| crystal | system | functional | remark | lg of the substrate-to-substrate uptake rate ratio, Mo(110) divided by SiO2, T = 150 °C | lg of the substrate-to-substrate uptake rate ratio, Mo(110) divided by SiO2, T = 250 °C |
|---|---|---|---|---|---|
| bare Mo(110) versus amorphous SiO2 with 4.1 OH per nm² | initial uptake of bis(ethylbenzene)molybdenum after the inhibitor bis(dimethylamino)dimethylsilane (100 Pa; a full layer wherever it stays), precursor at 10 Pa | transition-state theory on rev-vdW-DF2//r²SCAN+rVV10 (no better than guessing on published processes) | this method missed its lab check on sticking probabilities; first steps on ideal surfaces, not a film's selectivity; one patch of a glass that a learned potential made; the slab has a lower form; this approach missed its lab check on selectivity; uptake on Mo(110) may be too high; uptake on SiO2 is rough | 12.2 | 9.4 |